Simulation summary

formula  case  theory  √⟨r²⟩ of the excess-electron orbital at the anion's equilibrium structure [Å]
gaseous Te(CF3)2  name: bis(trifluoromethyl)tellurium  ωB97M-V//ωB97X-D3(BJ)  2.0